a-Si3N4 with 4.3 NH2/nm² and 4.3 NH/nm², reaction N-H* + Ni(dmap)2 → N-Ni(dmap)* + Hdmap (Ni(dmap)2 = bis(1-dimethylamino-2-propoxo)nickel), surface cell area 2.33 nm²; r²SCAN+rVV10 (remark: its edge-sharing tetrahedra may be unusually reactive; one patch of a glass that a learned potential made; the slab has a lower form); d_Ni-N (new bond, product state): 1.77 Å